DFT results

Task: estimate the LAK on r2SCAN geometries result for a Ga atom (bonded to 4 O; 3.24 Å from the defect) at an O vacancy holding two H (charge +2; as one H on metal and a hydroxyl; the missing O was bonded to 2 In and 2 Ga; nearest metals Ga at 1.8 Å, In at 2.0 Å, Ga at 2.4 Å, In at 2.6 Å and In at 3.7 Å) in amorphous InGaZnO4 (cooled at 270 K/ps) (remark: such values missed their lab check; a learned potential made the glass).
Answer: quadrupole coupling C_Q of ⁷¹Ga -11.3 MHz